Relaxed structures from a DFT study of these cases:
- the reaction Al(CH3COO)2* + F* + CH3COOH(g) → Al(CH3COO)3* + HF(g) at a top Al atom (originally bonded to 5 F) on α-AlF3(01-12) at its fivefold site
- the reaction Al(CH3COO)3* → Al vacancy + Al(CH3COO)3(g) at a top Al atom (originally bonded to 5 F) on α-AlF3(01-12) at its fivefold site
- the reaction Al* + 3 F* → Al vacancy + AlF3(g) at a top Al atom (originally bonded to 5 F) on α-AlF3(01-12) at its fivefold site
- the reaction Al* + 3 F* + 3 CH3COOH(g) → Al vacancy + Al(CH3COO)3(g) + 3 HF(g) at a top Al atom (originally bonded to 5 F) on α-AlF3(01-12) at its fivefold site
- the vacancy left by removing a top Al atom (originally bonded to 5 F) and 3 F on α-AlF3(01-12) at its fivefold site
- the etch reaction AlF3(s) + 3 CH3COOH(g) → Al(CH3COO)3(g) + 3 HF(g) of bulk AlF3 (R-3c)
- a top Al atom (originally bonded to 5 F) carrying 2 CH3COO (the surface has 2 F fewer) on α-AlF3(01-12) at its fivefold site
- a top Al atom (originally bonded to 5 F) carrying 3 CH3COO (the surface has 3 F fewer) on α-AlF3(01-12) at its fivefold site

They can include metastable forms and reference structures, such as a clean host or a free molecule. Learned potentials proposed many of the starting structures, and made any amorphous part.

A slab (Al48C6F141H9O6), relaxed in r2SCAN+rVV10 with the first 56 atoms held:
210
Lattice="13.872 0 0 0.5614 13.8607 0 0 0 30" pbc="T T F"
F 6.68 0.451 6
F 13.616 0.451 6.001
F 3.353 3.916 6
F 10.285 3.914 6.001
F 6.958 7.379 6.001
F 13.898 7.383 6
F 3.633 10.847 6
F 10.57 10.849 6
F 1.965 0.369 7.363
F 8.901 0.369 7.363
F 3.991 1.794 7.396
F 10.927 1.794 7.397
F 5.574 3.834 7.363
F 12.509 3.834 7.362
F 0.663 5.26 7.395
F 7.6 5.259 7.396
F 2.246 7.3 7.363
F 9.181 7.299 7.362
F 4.272 8.725 7.396
F 11.207 8.725 7.395
F 5.854 10.765 7.363
F 12.791 10.765 7.363
F 0.944 12.19 7.396
F 7.88 12.19 7.396
Al 0.153 0.141 7.579
Al 7.089 0.141 7.579
Al 3.762 3.606 7.579
Al 10.697 3.606 7.58
Al 0.434 7.072 7.579
Al 7.37 7.071 7.579
Al 4.042 10.536 7.579
Al 10.978 10.537 7.579
Al 3.605 0.18 7.966
Al 10.541 0.18 7.967
Al 0.277 3.646 7.966
Al 7.214 3.645 7.967
Al 3.886 7.111 7.966
Al 10.822 7.111 7.965
Al 0.559 10.576 7.966
Al 7.494 10.576 7.966
F 6.93 1.913 8.076
F 13.866 1.913 8.076
F 2.002 3.298 8.083
F 8.938 3.297 8.086
F 3.603 5.378 8.076
F 10.539 5.378 8.075
F 5.611 6.763 8.085
F 12.546 6.763 8.082
F 7.211 8.843 8.075
F 14.147 8.843 8.077
F 2.283 10.227 8.084
F 9.219 10.228 8.083
F 3.883 12.308 8.076
F 10.819 12.308 8.077
F 5.891 13.693 8.084
F 12.827 13.693 8.084
F 4.123 3.334 9.419
F 0.825 6.805 9.419
F 7.729 6.822 9.449
F 4.42 10.271 9.43
F 11.37 10.273 9.419
F 1.1 13.728 9.425
F 8.031 13.713 9.415
F 11.052 3.351 9.455
F 3.291 0.596 9.62
F 10.226 0.6 9.614
F 6.874 4.072 9.601
F 13.853 4.091 9.603
F 3.587 7.535 9.622
F 10.518 7.561 9.608
F 7.182 10.985 9.62
F 14.128 11.004 9.619
F 7.589 1.994 10.832
F 11.252 5.499 10.808
F 5.455 0.581 10.891
F 12.406 0.595 10.881
F 0.692 2.009 10.881
F 2.124 4.058 10.902
F 9.045 4.054 10.874
F 4.265 5.48 10.889
F 5.741 7.531 10.933
F 12.691 7.547 10.871
F 7.888 8.938 10.922
F 0.961 8.952 10.885
F 2.419 10.997 10.898
F 9.354 10.983 10.87
F 4.554 12.408 10.899
F 11.502 12.42 10.885
Al 0.277 0.278 11.136
Al 7.22 0.267 11.122
Al 3.88 3.738 11.132
Al 0.556 7.208 11.127
Al 4.172 10.665 11.146
Al 11.104 10.666 11.129
Al 10.808 3.78 11.247
Al 7.5 7.191 11.205
Al 10.685 0.301 11.342
Al 0.393 3.746 11.317
Al 7.351 3.733 11.313
Al 10.972 7.179 11.338
Al 3.743 0.277 11.354
Al 4.032 7.209 11.362
Al 0.704 10.677 11.352
Al 7.643 10.662 11.354
F 3.488 2.037 11.622
F 10.426 2.028 11.635
F 5.583 3.404 11.58
F 12.562 3.381 11.571
F 7.081 5.485 11.605
F 14.047 5.513 11.618
F 2.271 6.894 11.618
F 9.229 6.859 11.596
F 3.774 8.974 11.63
F 10.733 8.964 11.616
F 5.884 10.355 11.626
F 12.825 10.362 11.621
F 7.394 12.431 11.609
F 14.329 12.441 11.63
F 2.551 13.815 11.63
F 9.497 13.807 11.623
F 6.915 0.725 12.864
F 13.84 0.743 12.896
F 3.592 4.197 12.882
F 10.603 4.267 12.872
F 7.226 7.634 12.945
F 14.124 7.686 12.873
F 3.875 11.129 12.895
F 10.798 11.182 12.854
F 7.645 3.347 13.012
F 4.11 0.008 13.091
F 11.119 0.038 13.085
F 0.749 3.464 13.06
F 4.388 6.927 13.094
F 11.432 6.872 13.058
F 1.095 10.4 13.083
F 8.04 10.427 13.077
F 7.833 5.531 14.18
F 9.434 7.704 14.154
F 11.605 9.102 14.199
F 9.097 0.628 14.44
F 4.234 2.126 14.446
F 0.907 5.604 14.406
F 4.557 9.059 14.45
F 12.98 11.07 14.448
F 1.242 12.539 14.42
F 8.197 12.529 14.428
Al 0.377 0.41 14.533
Al 7.333 0.394 14.496
F 2.111 0.646 14.503
Al 3.98 3.867 14.526
F 5.727 4.039 14.516
Al 0.652 7.356 14.507
F 2.396 7.537 14.485
Al 4.291 10.794 14.534
Al 11.242 10.801 14.472
F 6.032 11.023 14.481
F 12.586 4.177 14.556
Al 7.731 7.268 14.643
F 11.314 2.101 14.684
F 9.328 3.552 14.811
Al 7.562 3.842 14.785
Al 0.495 3.866 14.809
Al 11.095 7.417 14.789
Al 3.899 0.378 14.928
Al 10.857 0.375 14.88
Al 4.223 7.301 14.929
Al 7.82 10.749 14.913
Al 0.863 10.791 14.913
F 2.309 3.563 15.05
F 5.702 0.075 15.082
F 7.234 2.017 15.148
F 0.211 2.077 15.148
F 5.998 6.996 15.099
F 12.889 6.989 15.107
F 0.516 8.989 15.144
F 7.513 8.991 15.12
F 2.654 10.476 15.107
F 9.645 10.454 15.081
F 4.144 12.444 15.147
F 11.102 12.453 15.105
F 12.648 0.052 15.186
F 3.858 5.498 15.157
Al 10.995 3.75 15.478
O 10.389 5.704 15.638
O 8.502 6.772 16.275
F 10.949 8.104 16.336
F 7.449 4.213 16.424
F 3.651 0.778 16.531
F 3.903 7.69 16.523
F 0.592 11.204 16.509
F 7.599 11.208 16.506
O 10.417 0.586 16.639
O 0.424 4.321 16.567
C 9.494 6.09 16.564
O 10.183 2.79 16.926
O 12.109 4.165 16.988
C 9.989 1.604 17.277
C 13.279 4.476 17.314
C 9.727 5.738 17.983
H 9.847 4.662 18.091
H 8.18 1.757 18.337
H 10.656 6.218 18.293
C 9.185 1.365 18.512
H 13.5 6.177 18.53
H 8.892 6.095 18.577
C 13.516 5.09 18.654
H 9.139 0.31 18.759
H 0.627 4.818 19.031
H 9.604 1.938 19.34
H 12.73 4.814 19.352

A slab (Al48C6F141H9O6), relaxed in r2SCAN+rVV10 with the first 56 atoms held:
210
Lattice="13.872 0 0 0.5614 13.8607 0 0 0 30" pbc="T T F"
F 6.68 0.451 6
F 13.616 0.451 6.001
F 3.353 3.916 6
F 10.285 3.914 6.001
F 6.958 7.379 6.001
F 13.898 7.383 6
F 3.633 10.847 6
F 10.57 10.849 6
F 1.965 0.369 7.363
F 8.901 0.369 7.363
F 3.991 1.794 7.396
F 10.927 1.794 7.397
F 5.574 3.834 7.363
F 12.509 3.834 7.362
F 0.663 5.26 7.395
F 7.6 5.259 7.396
F 2.246 7.3 7.363
F 9.181 7.299 7.362
F 4.272 8.725 7.396
F 11.207 8.725 7.395
F 5.854 10.765 7.363
F 12.791 10.765 7.363
F 0.944 12.19 7.396
F 7.88 12.19 7.396
Al 0.153 0.141 7.579
Al 7.089 0.141 7.579
Al 3.762 3.606 7.579
Al 10.697 3.606 7.58
Al 0.434 7.072 7.579
Al 7.37 7.071 7.579
Al 4.042 10.536 7.579
Al 10.978 10.537 7.579
Al 3.605 0.18 7.966
Al 10.541 0.18 7.967
Al 0.277 3.646 7.966
Al 7.214 3.645 7.967
Al 3.886 7.111 7.966
Al 10.822 7.111 7.965
Al 0.559 10.576 7.966
Al 7.494 10.576 7.966
F 6.93 1.913 8.076
F 13.866 1.913 8.076
F 2.002 3.298 8.083
F 8.938 3.297 8.086
F 3.603 5.378 8.076
F 10.539 5.378 8.075
F 5.611 6.763 8.085
F 12.546 6.763 8.082
F 7.211 8.843 8.075
F 14.147 8.843 8.077
F 2.283 10.227 8.084
F 9.219 10.228 8.083
F 3.883 12.308 8.076
F 10.819 12.308 8.077
F 5.891 13.693 8.084
F 12.827 13.693 8.084
F 4.123 3.334 9.42
F 0.825 6.805 9.419
F 7.728 6.822 9.449
F 4.42 10.271 9.43
F 11.371 10.273 9.419
F 1.099 13.729 9.426
F 8.03 13.713 9.415
F 11.051 3.351 9.455
F 3.292 0.595 9.621
F 10.228 0.599 9.615
F 6.873 4.073 9.601
F 13.852 4.091 9.602
F 3.587 7.535 9.622
F 10.517 7.561 9.608
F 7.182 10.984 9.62
F 14.128 11.005 9.619
F 7.589 1.993 10.831
F 11.252 5.499 10.807
F 5.456 0.58 10.893
F 12.407 0.595 10.885
F 0.692 2.009 10.88
F 2.124 4.059 10.903
F 9.044 4.053 10.872
F 4.264 5.479 10.89
F 5.741 7.531 10.934
F 12.69 7.547 10.87
F 7.888 8.937 10.922
F 0.961 8.953 10.883
F 2.419 10.998 10.897
F 9.354 10.982 10.87
F 4.555 12.409 10.901
F 11.503 12.42 10.885
Al 0.278 0.279 11.137
Al 7.22 0.266 11.122
Al 3.879 3.738 11.133
Al 0.556 7.209 11.126
Al 4.172 10.665 11.146
Al 11.105 10.666 11.129
Al 10.808 3.779 11.246
Al 7.5 7.191 11.204
Al 10.685 0.3 11.343
Al 0.393 3.747 11.317
Al 7.351 3.733 11.312
Al 10.973 7.179 11.338
Al 3.743 0.278 11.355
Al 4.031 7.208 11.363
Al 0.704 10.678 11.351
Al 7.643 10.662 11.354
F 3.488 2.037 11.622
F 10.426 2.028 11.636
F 5.582 3.403 11.579
F 12.561 3.382 11.571
F 7.081 5.485 11.604
F 14.047 5.513 11.617
F 2.27 6.895 11.618
F 9.229 6.859 11.596
F 3.774 8.974 11.63
F 10.734 8.963 11.617
F 5.885 10.354 11.626
F 12.826 10.361 11.621
F 7.395 12.43 11.609
F 14.329 12.441 11.631
F 2.551 13.815 11.63
F 9.498 13.806 11.622
F 6.918 0.724 12.863
F 13.846 0.744 12.9
F 3.591 4.196 12.884
F 10.601 4.269 12.87
F 7.228 7.633 12.945
F 14.123 7.691 12.871
F 3.875 11.13 12.895
F 10.797 11.18 12.854
F 7.643 3.345 13.01
F 4.106 0.011 13.093
F 11.12 0.035 13.086
F 0.748 3.46 13.059
F 4.386 6.926 13.094
F 11.433 6.872 13.059
F 1.099 10.402 13.082
F 8.04 10.425 13.077
F 7.833 5.53 14.178
F 9.436 7.701 14.156
F 11.607 9.1 14.204
F 9.1 0.626 14.442
F 0.907 5.604 14.382
F 4.555 9.059 14.445
F 12.981 11.072 14.439
F 1.243 12.542 14.428
F 8.201 12.526 14.427
Al 0.379 0.414 14.539
Al 7.337 0.392 14.494
F 2.113 0.648 14.523
F 4.231 2.126 14.453
Al 3.978 3.867 14.529
F 5.726 4.038 14.516
F 12.582 4.178 14.549
Al 0.651 7.355 14.503
F 2.395 7.535 14.492
Al 4.291 10.793 14.534
Al 11.244 10.8 14.472
F 6.032 11.021 14.484
Al 7.731 7.266 14.642
F 11.314 2.098 14.679
F 9.327 3.548 14.804
Al 7.561 3.839 14.782
Al 0.491 3.873 14.805
Al 11.096 7.414 14.791
Al 3.904 0.375 14.932
Al 10.859 0.373 14.881
Al 4.224 7.302 14.929
Al 7.821 10.747 14.913
Al 0.862 10.79 14.912
F 5.706 0.07 15.075
F 7.234 2.014 15.147
F 2.305 3.568 15.053
F 5.999 6.995 15.096
F 12.891 6.984 15.109
F 0.513 8.989 15.138
F 7.514 8.988 15.12
F 2.653 10.477 15.11
F 9.647 10.452 15.081
F 4.144 12.443 15.147
F 11.104 12.451 15.107
F 12.65 0.054 15.188
F 0.21 2.085 15.153
F 3.859 5.498 15.162
Al 10.992 3.744 15.474
O 10.387 5.696 15.644
O 8.499 6.768 16.273
F 10.952 8.096 16.34
F 7.45 4.213 16.421
F 3.68 0.769 16.54
F 3.912 7.698 16.523
F 0.58 11.191 16.509
F 7.602 11.205 16.506
O 10.423 0.585 16.64
O 0.417 4.366 16.555
C 9.485 6.075 16.564
O 10.175 2.788 16.92
O 12.112 4.146 16.98
C 9.989 1.603 17.275
C 13.268 4.511 17.297
C 9.704 5.726 17.986
H 10.025 4.696 18.101
H 8.159 1.684 18.305
H 10.505 6.38 18.34
C 9.184 1.362 18.51
H 8.793 5.922 18.542
H 13.298 6.249 18.472
C 13.473 5.178 18.616
H 9.193 0.314 18.791
H 0.622 5.046 18.964
H 9.552 1.988 19.322
H 12.752 4.817 19.346

A slab (Al48C6F141H9O6), relaxed in r2SCAN+rVV10 with the first 56 atoms held:
210
Lattice="13.872 0 0 0.5614 13.8607 0 0 0 30" pbc="T T F"
F 6.68 0.451 6
F 13.616 0.451 6.001
F 3.353 3.916 6
F 10.285 3.914 6.001
F 6.958 7.379 6.001
F 13.898 7.383 6
F 3.633 10.847 6
F 10.57 10.849 6
F 1.965 0.369 7.363
F 8.901 0.369 7.363
F 3.991 1.794 7.396
F 10.927 1.794 7.397
F 5.574 3.834 7.363
F 12.509 3.834 7.362
F 0.663 5.26 7.395
F 7.6 5.259 7.396
F 2.246 7.3 7.363
F 9.181 7.299 7.362
F 4.272 8.725 7.396
F 11.207 8.725 7.395
F 5.854 10.765 7.363
F 12.791 10.765 7.363
F 0.944 12.19 7.396
F 7.88 12.19 7.396
Al 0.153 0.141 7.579
Al 7.089 0.141 7.579
Al 3.762 3.606 7.579
Al 10.697 3.606 7.58
Al 0.434 7.072 7.579
Al 7.37 7.071 7.579
Al 4.042 10.536 7.579
Al 10.978 10.537 7.579
Al 3.605 0.18 7.966
Al 10.541 0.18 7.967
Al 0.277 3.646 7.966
Al 7.214 3.645 7.967
Al 3.886 7.111 7.966
Al 10.822 7.111 7.965
Al 0.559 10.576 7.966
Al 7.494 10.576 7.966
F 6.93 1.913 8.076
F 13.866 1.913 8.076
F 2.002 3.298 8.083
F 8.938 3.297 8.086
F 3.603 5.378 8.076
F 10.539 5.378 8.075
F 5.611 6.763 8.085
F 12.546 6.763 8.082
F 7.211 8.843 8.075
F 14.147 8.843 8.077
F 2.283 10.227 8.084
F 9.219 10.228 8.083
F 3.883 12.308 8.076
F 10.819 12.308 8.077
F 5.891 13.693 8.084
F 12.827 13.693 8.084
F 4.123 3.336 9.439
F 11.057 3.342 9.448
F 0.808 6.803 9.425
F 7.743 6.799 9.408
F 4.419 10.268 9.42
F 11.353 10.294 9.427
F 1.108 13.735 9.429
F 8.033 13.74 9.43
F 3.307 0.604 9.625
F 10.234 0.578 9.623
F 6.873 4.064 9.614
F 13.886 4.069 9.619
F 3.561 7.538 9.612
F 10.498 7.534 9.598
F 7.174 11.024 9.606
F 14.138 10.994 9.62
F 9.044 4.073 10.823
F 11.241 5.495 10.795
F 7.87 8.958 10.84
F 5.474 0.606 10.904
F 12.412 0.574 10.899
F 0.702 2.007 10.94
F 7.614 2.022 10.899
F 4.272 5.476 10.877
F 5.728 7.534 10.852
F 12.675 7.548 10.921
F 0.962 8.929 10.895
F 2.417 10.983 10.885
F 9.341 11.021 10.906
F 4.563 12.413 10.889
F 11.506 12.412 10.899
F 2.132 4.046 10.978
Al 0.286 0.264 11.141
Al 7.233 0.286 11.145
Al 0.548 7.197 11.136
Al 7.485 7.215 11.111
Al 4.163 10.668 11.131
Al 3.902 3.736 11.157
Al 10.801 3.765 11.236
Al 11.097 10.669 11.166
Al 7.382 3.768 11.349
Al 4.024 7.206 11.336
Al 10.944 7.168 11.322
Al 7.628 10.687 11.325
Al 3.764 0.279 11.361
Al 10.69 0.277 11.367
Al 0.389 3.744 11.362
Al 0.702 10.655 11.357
F 10.646 8.956 11.509
F 3.517 2.038 11.647
F 10.43 2.004 11.629
F 5.621 3.424 11.629
F 12.556 3.377 11.571
F 7.08 5.529 11.611
F 14.037 5.512 11.619
F 2.275 6.877 11.611
F 9.183 6.884 11.593
F 3.777 8.969 11.622
F 12.831 10.337 11.595
F 5.87 10.355 11.596
F 14.349 12.419 11.632
F 7.372 12.452 11.618
F 2.572 13.811 11.635
F 9.495 13.8 11.643
F 10.541 4.23 12.836
F 7.157 7.72 12.841
F 13.838 0.702 12.889
F 6.956 0.785 12.898
F 3.642 4.212 12.908
F 14.153 7.624 12.909
F 3.864 11.148 12.876
F 10.862 11.16 12.901
F 7.95 10.373 13.039
F 4.182 0.013 13.095
F 7.782 3.542 13.088
F 11.29 6.811 13.054
F 4.435 6.914 13.055
F 1.121 10.337 13.08
F 11.646 13.829 13.123
F 0.664 3.569 13.153
F 11.674 9.047 13.651
F 9.359 7.872 14.283
F 1.306 12.468 14.343
F 8.083 12.548 14.317
F 2.158 0.588 14.429
F 8.004 5.724 14.429
F 2.42 7.446 14.394
F 4.558 9.058 14.36
Al 0.425 0.326 14.497
Al 7.357 0.433 14.531
F 4.262 2.143 14.475
F 5.803 4.07 14.541
Al 7.632 7.427 14.464
Al 4.289 10.799 14.506
F 13.033 10.894 14.493
F 6.016 11.017 14.465
Al 4.045 3.885 14.551
Al 0.678 7.355 14.554
Al 11.278 10.564 14.554
F 9.116 0.458 14.661
Al 11.151 7.679 14.661
F 11.234 1.889 14.792
F 0.791 5.603 14.766
Al 3.919 0.387 14.929
Al 7.73 3.924 14.899
F 12.529 4.026 14.902
Al 4.21 7.313 14.876
F 9.532 10.466 14.894
Al 0.903 10.764 14.926
Al 7.789 10.815 14.857
Al 10.905 0.144 14.963
Al 0.469 3.8 14.958
F 0.293 1.976 15.092
F 7.384 2.092 15.132
F 2.342 3.607 15.063
F 9.529 3.741 15.101
F 6.007 7.031 15.058
F 12.87 7.216 15.091
F 2.698 10.463 15.125
F 4.188 12.447 15.139
F 5.736 0.174 15.164
F 3.914 5.522 15.174
F 0.679 8.963 15.24
F 7.434 9.018 15.183
F 11.178 12.246 15.159
F 13.282 13.78 15.168
O 10.607 6.415 15.791
F 11.294 9.171 15.84
Al 11.1 3.282 15.937
F 3.585 0.765 16.524
F 7.428 4.33 16.496
F 3.905 7.765 16.455
F 0.686 11.267 16.507
F 7.62 11.271 16.462
O 10.611 0.232 16.773
O 0.444 3.904 16.787
C 10.892 5.953 16.937
O 9.991 2.341 17.124
O 12.505 2.631 17.099
O 11.074 4.728 17.111
C 10.055 1.136 17.471
C 13.558 3.177 17.513
H 11.699 7.67 17.886
C 10.982 6.877 18.104
H 10.014 7.365 18.239
C 9.453 0.742 18.778
H 9.831 13.533 18.821
H 8.541 1.312 18.948
C 13.983 2.935 18.922
H 0.529 1.926 18.975
H 11.257 6.342 19.006
H 0.876 3.642 19.228
H 10.158 1.015 19.568
H 13.12 2.967 19.584

A slab (Al48C6F141H9O6), relaxed in r2SCAN+rVV10 with the first 56 atoms held:
210
Lattice="13.872 0 0 0.5614 13.8607 0 0 0 30" pbc="T T F"
F 6.68 0.451 6
F 13.616 0.451 6.001
F 3.353 3.916 6
F 10.285 3.914 6.001
F 6.958 7.379 6.001
F 13.898 7.383 6
F 3.633 10.847 6
F 10.57 10.849 6
F 1.965 0.369 7.363
F 8.901 0.369 7.363
F 3.991 1.794 7.396
F 10.927 1.794 7.397
F 5.574 3.834 7.363
F 12.509 3.834 7.362
F 0.663 5.26 7.395
F 7.6 5.259 7.396
F 2.246 7.3 7.363
F 9.181 7.299 7.362
F 4.272 8.725 7.396
F 11.207 8.725 7.395
F 5.854 10.765 7.363
F 12.791 10.765 7.363
F 0.944 12.19 7.396
F 7.88 12.19 7.396
Al 0.153 0.141 7.579
Al 7.089 0.141 7.579
Al 3.762 3.606 7.579
Al 10.697 3.606 7.58
Al 0.434 7.072 7.579
Al 7.37 7.071 7.579
Al 4.042 10.536 7.579
Al 10.978 10.537 7.579
Al 3.605 0.18 7.966
Al 10.541 0.18 7.967
Al 0.277 3.646 7.966
Al 7.214 3.645 7.967
Al 3.886 7.111 7.966
Al 10.822 7.111 7.965
Al 0.559 10.576 7.966
Al 7.494 10.576 7.966
F 6.93 1.913 8.076
F 13.866 1.913 8.076
F 2.002 3.298 8.083
F 8.938 3.297 8.086
F 3.603 5.378 8.076
F 10.539 5.378 8.075
F 5.611 6.763 8.085
F 12.546 6.763 8.082
F 7.211 8.843 8.075
F 14.147 8.843 8.077
F 2.283 10.227 8.084
F 9.219 10.228 8.083
F 3.883 12.308 8.076
F 10.819 12.308 8.077
F 5.891 13.693 8.084
F 12.827 13.693 8.084
F 4.132 3.326 9.406
F 7.735 6.817 9.436
F 4.421 10.268 9.422
F 11.36 10.27 9.416
F 1.098 13.724 9.411
F 8.038 13.722 9.41
F 11.024 3.371 9.508
F 0.785 6.822 9.469
F 3.283 0.606 9.611
F 10.222 0.646 9.608
F 6.957 4.083 9.613
F 13.825 4.071 9.604
F 3.582 7.536 9.614
F 10.541 7.527 9.618
F 7.176 10.996 9.614
F 14.117 10.983 9.619
F 7.615 2.009 10.83
F 11.491 12.433 10.835
F 5.459 0.596 10.862
F 12.398 0.614 10.857
F 0.688 2.001 10.852
F 2.125 4.047 10.882
F 4.279 5.467 10.856
F 5.738 7.534 10.889
F 7.881 8.947 10.902
F 2.408 10.993 10.873
F 9.343 11 10.857
F 4.552 12.409 10.869
F 11.225 5.467 10.959
F 12.682 7.528 10.955
F 0.937 8.938 10.954
Al 0.276 0.269 11.119
Al 7.215 0.275 11.116
Al 3.879 3.737 11.114
F 9.099 4.073 11.12
Al 4.158 10.662 11.14
Al 11.092 10.686 11.125
Al 0.559 7.194 11.246
Al 7.481 7.203 11.185
Al 3.745 0.272 11.334
Al 10.684 0.298 11.317
Al 0.413 3.73 11.306
Al 7.34 3.735 11.334
Al 10.852 3.756 11.304
Al 7.632 10.67 11.348
Al 4.029 7.202 11.352
Al 10.955 7.215 11.352
Al 0.694 10.67 11.356
F 3.486 2.035 11.606
F 5.581 3.394 11.552
F 12.568 3.361 11.609
F 7.071 5.486 11.599
F 14.037 5.463 11.63
F 2.292 6.849 11.6
F 9.208 6.87 11.573
F 3.772 8.97 11.616
F 10.704 8.99 11.61
F 5.878 10.362 11.617
F 12.802 10.381 11.62
F 7.39 12.443 11.599
F 14.31 12.447 11.598
F 2.549 13.812 11.612
F 9.499 13.827 11.606
F 10.443 2.044 11.703
F 10.774 11.234 12.843
F 6.911 0.729 12.853
F 13.828 0.739 12.864
F 3.586 4.19 12.86
F 7.214 7.635 12.916
F 3.862 11.145 12.874
F 7.58 3.316 13.022
F 4.439 6.898 13.048
F 0.335 7.565 12.999
F 11.667 13.846 13.035
F 4.705 13.854 13.049
F 0.731 3.365 13.053
F 11.328 6.9 13.05
F 8.035 10.431 13.065
F 1.099 10.456 13.065
F 10.863 4.239 13.186
F 7.864 5.499 14.157
F 9.396 7.744 14.154
F 11.554 9.179 14.234
F 0.944 5.465 14.307
F 2.139 0.667 14.385
F 9.084 0.661 14.43
F 4.339 2.127 14.361
F 11.351 2.133 14.383
F 2.463 7.564 14.378
F 4.579 9.075 14.38
F 12.952 11.163 14.406
F 1.271 12.545 14.403
F 8.205 12.538 14.403
Al 0.405 0.39 14.49
Al 7.314 0.391 14.492
Al 4.026 3.868 14.494
F 5.738 4.109 14.495
Al 4.275 10.795 14.518
Al 11.225 10.89 14.473
F 6.019 11.055 14.459
Al 7.693 7.277 14.613
Al 10.872 0.439 14.79
F 9.203 3.349 14.809
Al 0.707 3.787 14.797
Al 7.491 3.824 14.784
Al 0.72 7.289 14.792
Al 11.074 7.502 14.768
Al 3.908 0.384 14.872
Al 4.189 7.317 14.89
Al 0.844 10.782 14.902
Al 7.795 10.762 14.904
Al 10.877 3.842 14.983
F 5.984 6.965 15.033
F 12.762 6.981 14.97
F 0.451 9.059 15.045
F 5.691 0.031 15.07
F 12.647 0.088 15.114
F 0.263 2.042 15.13
F 7.136 2.004 15.145
F 2.425 3.434 15.06
F 3.832 5.486 15.124
F 7.478 9.005 15.099
F 2.65 10.477 15.107
F 9.631 10.516 15.085
F 4.122 12.461 15.113
F 11.076 12.543 15.136
O 12.682 4.304 15.351
O 10.261 5.627 15.582
O 8.424 6.763 16.231
F 3.615 0.845 16.45
F 7.442 4.191 16.424
F 0.95 6.899 16.408
F 10.876 8.027 16.363
O 10.546 0.871 16.535
C 13.248 4.588 16.528
C 9.359 5.996 16.5
F 4.006 7.743 16.488
F 7.572 11.233 16.491
F 0.556 11.273 16.474
O 0.544 4.17 16.611
O 10.834 3.086 16.715
C 10.552 1.95 17.197
H 12.022 6.166 17.244
C 12.647 5.364 17.622
C 9.472 5.584 17.921
H 9.96 4.627 18.035
H 12.05 4.7 18.244
H 13.471 5.775 18.198
H 8.473 5.573 18.345
H 10.057 6.359 18.423
C 10.18 1.874 18.639
H 9.167 2.276 18.738
H 10.192 0.848 18.993
H 10.838 2.501 19.238
